Compound, Symmetry, Case, Method, Remark, Result
Ti₂C, "Fd3̄m, #227", biaxially strained by +0.5% in the (001) plane, DFT-PBEsol, -, calculated energy band gap 0.00 eV
GaInO₃, "R3c, #161", -, AM05, -, conduction-band effective mass 0.18 m0
Rb₂TeCl₆, "Fm3̄m, #225", -, HSE06@PBE, -, calculated direct band gap 3.454 eV
WZrLi₂O₆, "R3, #146", -, DFT-r2SCAN, -, formation energy from the elements -2.81 eV/atom
Zn₂MgO₃, "Cc, #9", -3% uniaxial strain parallel to [001], DFT-PBEsol, -, longest Zn bond length in the first coordination shell 1.992 angstrom; mean transverse strain ε_trans 1.050 %
Ga2PN, P-4m2, -, DFT-PBE, -, bulk modulus 106 GPa
AlPtW₆, "Pm3̄, #200", -, DFT-PBE, doubtful: it includes the strain energy of another functional's geometry, formation energy from the elements -0.05 eV/atom
Mn₂Ba₂O₅, "Ima2, #46", -, PBE+U, -, maximum local spin moment 4.110 μB
ScBSb₂, "Pmma, #51", -, r2SCAN+rVV10, -, D(E) averaged from about 0.2 eV below to about 0.2 eV above EF 0.743 states/eV per atom
V₂NbHfO₈, "C2/m, #12", -, PET-OMat-S (machine-learned potential), -, lowest Γ-point phonon frequency excluding acoustic modes (imaginary reported as negative) -934.5 cm^-1
PdCo₃, "P6̄m2, #187", -, DFT-PBEsol, -, D(E) averaged from about 0.2 eV below to about 0.2 eV above EF 0.986 states/eV per atom; Fermi-surface average of vF 3.014 10⁵ m/s; near-EF spin polarization -66.95 %; maximum local spin moment 1.719 μB; Drude plasma energy ħω_p averaged over directions 5.911 eV; intraband plasma energy for polarisation parallel to the basal plane 6.129 eV
YKF₄, "R3̄m, #166", -1.2% uniaxial strain parallel to [112̄0], DFT-PBEsol, -, E(ε) − E(0) 0.748 meV atom⁻¹; stress along the uniaxial loading direction (positive for tension) -1.035 GPa